{"compound": "Cu2Mn3Te4", "space_group": "Pbcn", "method": "r²SCAN", "formation energy [eV/atom]": -0.36}
{"compound": "Au4TiLa2O2", "space_group": "P21/m", "method": "r²SCAN", "formation energy [eV/atom]": -1.73}
{"compound": "Ga2RuO5", "space_group": "R-3m", "method": "r²SCAN", "formation energy [eV/atom]": -1.53}
{"compound": "Y2P2Se6", "space_group": "P-1", "system": "NM calculation", "method": "r2SCAN+rVV10", "formation energy [eV/atom]": -1.09}
{"compound": "Na3ClO6", "space_group": "P-42m", "method": "r²SCAN", "formation energy [eV/atom]": -0.77}
{"compound": "VTiLaN4", "space_group": "Pna21", "method": "r²SCAN", "formation energy [eV/atom]": -1.51}
{"compound": "CaBaCl4F16", "space_group": "P422", "method": "r2SCAN+rVV10", "formation energy [eV/atom]": -1.66}
{"compound": "Ta3TiBa4O12", "space_group": "P4/mmm", "method": "r²SCAN", "formation energy [eV/atom]": -3.24}
{"compound": "Mg3SiPN5", "space_group": "P21/c", "method": "r2SCAN+rVV10", "formation energy [eV/atom]": -1.26}
{"compound": "La3Au4", "space_group": "R-3", "method": "r²SCAN", "formation energy [eV/atom]": -0.90}
{"compound": "CaSiAs2", "space_group": "I-42d", "method": "r²SCAN", "formation energy [eV/atom]": -0.70}
{"compound": "super-tetragonal FeBiO3", "method": "r2SCAN+U", "formation energy [eV/atom]": -1.52}
{"compound": "AgPt3O", "space_group": "R-3m", "method": "r²SCAN", "formation energy [eV/atom]": 0.05}
{"compound": "AlCr2Ti4C5", "space_group": "P63/mmc", "method": "PBEsol", "formation energy [eV/atom]": -0.67}
{"compound": "In3Ti4B2", "space_group": "Pm", "method": "r²SCAN", "formation energy [eV/atom]": -0.51}
{"compound": "Y2Mn3Ni", "space_group": "R-3m", "system": "no spin", "method": "r²SCAN", "formation energy [eV/atom]": 0.29}